Computed values

| formula | case | theory | remark | removal energy (at the easiest site found, with any ligands taken from the surface) [eV] |
|---|---|---|---|---|
| initially clean Ir(100) after adsorption of 6.8 Br atoms per nm² | removal of one surface atom as IrBr3(g), 1.18 nm² supercell | r²SCAN+rVV10 | not checked against measurements; an upper bound | 8.43 |